[a learned potential] Lu₃Co₂Al₃ (Cmcm), pair: Al Co: minimum ΔE_swap for one atom pair (MLIP energies and geometries, no DFT relaxation) = 0.54 eV, lowest alternative site-ordering energy with the crystal as zero, by MLIP on cells optimised with the MLIP and not DFT (smallest cells, or any cell when clearly below zero) = 13 meV per atom